DFT results

Calculations on Sr2YPSe6 (space group I4/mcm) with r²SCAN yield an energy of formation of -1.26 eV/atom.

Calculations on V8WGe (space group R-3m) (no spin) with r²SCAN yield an energy of formation of -0.14 eV/atom.